Calculated properties

r²SCAN ΔSCF on r²SCAN+rVV10 geometries run on hydroxylated (001) surface of anatase TiO2 with 4.7 terminal OH groups per nm², I atom (bonded to Hf) of intact adsorbed HfI4, at a coverage of 0.78/nm² (remark: its lab check passed, but had no case like this; the real surface's full reconstruction is left out) finished: core-level I 3d5/2 binding energy (from the vacuum level of the adsorbate-free surface, calibrated to one measured line) = 624.48 eV
r²SCAN ΔSCF on r²SCAN+rVV10 geometries run on clean Ge(100)-p(2×2) with buckled dimers, I atom (in I2Si; bonded to Si, and to Ge of the surface; one of 2 alike) of reacted SiI4 (split into I2Si (on Ge) and 2 × I (on Ge)), at a coverage of 0.78/nm² (remark: its lab check passed, but had no case like this; other products may be lower) finished: core-level I 3d5/2 binding energy (from the vacuum level of the adsorbate-free surface, calibrated to one measured line) = 624.60 eV
r²SCAN ΔSCF on r²SCAN+rVV10 geometries run on adsorbate-free Cu (111) facet, I atom (bonded to 3 Cu of the surface; one of 2 alike) of reacted BI3 (split into BI (on Cu) and 2 × I (on Cu)), at a coverage of 1.14/nm² (remark: its lab check passed, but had no case like this; other products may be lower) finished: core-level I 3d5/2 binding energy (from the Fermi level, calibrated to one measured line) = 619.33 eV
RPBE ΔSCF on r²SCAN+rVV10 geometries run on adsorbate-free Pd (111) facet, I atom (bonded to 3 Pd of the surface; one of 2 alike) of reacted SiH2I2 (split into SiH (on Pd), H (on Pd) and 2 × I (on Pd)), at a coverage of 0.95/nm² (remark: its lab check passed, but had no case like this; other products may be lower) finished: core-level I 3d5/2 binding energy (from the Fermi level, calibrated to one measured line) = 619.33 eV
HSE06 ΔSCF on r²SCAN+rVV10 geometries run on hydroxylated (0001) surface of wurtzite ZnO with 5.6 bridging OH groups per nm², I atom (bonded to Zn of the surface; accepting an H bond from O; one of 2 alike) of reacted SiH2I2 (split into SiH2 (on O) and 2 × I (on Zn)), at a coverage of 0.92/nm² (remark: its lab check passed, but had no case like this; the slab has an unscreened polarization field; the slab's own field lowers the top's lines by roughly 0.2 eV against the substrate's; other products may be lower) finished: core-level I 3d5/2 binding energy (from the vacuum level of the adsorbate-free surface, calibrated to one measured line) = 622.46 eV
HSE06 ΔSCF on r²SCAN+rVV10 geometries run on bare InP(110), I atom (in H2ISi; bonded to Si, and to In of the surface) of reacted SiH2I2 (split into H2ISi (on In and P) and I (on In)), coverage 0.68 per nm² (remark: its lab check passed, but had no case like this; other products may be lower) finished: core-level I 3d5/2 binding energy (from the vacuum level of the adsorbate-free surface, calibrated to one measured line) = 625.46 eV
HSE06 ΔSCF on r²SCAN+rVV10 geometries run on hydroxylated hexagonal La2O3(0001) surface at a coverage of 10.0 OH nm⁻², I atom (in H2ISi; bonded to Si) of reacted SiH2I2 (split into H2ISi (on O) and I (on La)), at a coverage of 0.83/nm² (remark: its lab check passed, but had no case like this; one of several forms of this termination; the surface is metastable, as it has a lower form; other products may be lower; a little less sure, as it converged slowly) finished: core-level I 3d5/2 binding energy (from the vacuum level of the adsorbate-free surface, calibrated to one measured line) = 623.88 eV